DFT results

Within DFT (PBEsol), Cs2SiCl2F4 (No. 139) is found to have a volume of 22.4 Å³/atom.

Within DFT (PBE), AlGa2As3 (No. 44) is found to have a volume of 23.7 Å³/atom.

Sn2CuAu (No. 164) was studied in DFT (PBEsol), where its volume equals 20.3 Å³/atom.

W3TlO9 (P6mm) (-1.2% biaxial strain in the (10-10) plane) was studied in DFT (PBE), where its volume equals 14.1 Å³/atom.